First-principles data

We ran MS1 on Fe2P2O7 in P21/c (remark: doubtful: it includes the strain energy of another functional's geometry) and found that its ΔEf is -1.97 eV atom⁻¹.